First-principles data

Within optB86b-vdW on r²SCAN geometries, Na in solid solution in cubic tantalum monocarbide (Fm3̄m, No. 225) (rich limits from the elemental reference phases or the onset of spontaneous vacancy formation, neglecting secondary compound phases) (remark: the same calculation in r2SCAN missed its lab check) is found to have a Q (V_Ta mechanism, equilibrium, Ta-rich, from the most stable site) of 8.58 eV and an equilibrium activation energy Q for diffusion via Ta vacancies in the C-rich limit, measured from its lowest-energy site of 7.99 eV.
Sc in solid solution in hexagonal tantalum disilicide (P6₂22, No. 180) (rich limits from the elemental reference phases or the onset of spontaneous vacancy formation, neglecting secondary compound phases) was studied in PBEsol on r²SCAN geometries (remark: the same calculation in r2SCAN missed its lab check; this route is in doubt), where its Q (V_Ta mechanism, equilibrium, Ta-rich, from the most stable site) equals 8.91 eV and its equilibrium activation energy Q for diffusion via Ta vacancies in the Si-rich limit, measured from its lowest-energy site equals 7.17 eV.
K in solid solution in hexagonal tantalum mononitride (P6̄2m, No. 189) (rich limits from the elemental reference phases or the onset of spontaneous vacancy formation, neglecting secondary compound phases) was studied in RPBE on r²SCAN geometries (remark: the same calculation in r2SCAN missed its lab check; may not be converged with the cell's size; this route is in doubt), where its Q (V_Ta mechanism, equilibrium, Ta-rich, from the most stable site) equals 6.11 eV and its equilibrium activation energy Q for diffusion via Ta vacancies in the N-rich limit, measured from its lowest-energy site equals 4.14 eV.
Fe in solid solution in trigonal ditantalum nitride (P3̄1m, No. 162) (rich limits from the elemental reference phases or the onset of spontaneous vacancy formation, neglecting secondary compound phases) was studied in RPBE on r²SCAN geometries (remark: the same calculation in r2SCAN missed its lab check), where its Q (V_Ta mechanism, equilibrium, Ta-rich, from the most stable site) equals 4.97 eV and its equilibrium activation energy Q for diffusion via Ta vacancies in the N-rich limit, measured from its lowest-energy site equals 3.80 eV.
Dissolved Li in Ta2C (P-3m1) (rich limits set by the pure elements or spontaneous vacancies, ignoring other compounds) was studied in r2SCAN meta-GGA (remark: this method missed its lab check), where its Q (V_Ta mechanism, equilibrium, Ta-rich, from the most stable site) equals 8.11 eV and its equilibrium activation energy Q for diffusion via Ta vacancies in the C-rich limit, measured from its lowest-energy site equals 7.01 eV.